Calculated properties

## AlTiW [#63]
vdW-DF2 results
V/N: 16.5 Å³ per atom

## AgCuIn₂Te₄ [#121], biaxial ε∥ = -1%, (001) plane
N12 results
V/N: 31.4 Å³ per atom